Simulation summary

Q: What does SevenNet-0 (machine-learned potential) give for tetragonal NbTaS5 (I4mm)?
A: The lowest optical phonon at the zone centre (negative if imaginary) is -93.71 cm⁻¹.